Calculated properties

iridium (#225), cleavage fracture on a (111) plane decorated with Pd_Ir substitutional defects, 3.91 Pd per nm² or 1 per 4 primitive cells of the plane, neutral cell, cut between atomic planes 2.22 Å apart
functional: r2SCAN meta-GGA
remark: not checked against measurements
change in rigid work of separation per Pd atom relative to the pure crystal: -0.47 eV
peak tensile stress in unrelaxed cleavage: 39.0 GPa
relative change in peak traction with respect to the pure crystal: -8.1 %

molybdenum disilicide (#139), cleavage fracture on a (001) plane decorated with Pd_Mo substitutional defects, C11b structure, 2.44 Pd per nm² or 1 per 4 primitive cells of the plane, neutral cell, cut between atomic planes 1.33 Å apart, with Si outermost on both sides
functional: r2SCAN meta-GGA
remark: not checked against measurements
change in rigid work of separation per Pd atom relative to the pure crystal: -1.87 eV
peak tensile stress in unrelaxed cleavage: 31.7 GPa
relative change in peak traction with respect to the pure crystal: -10.3 %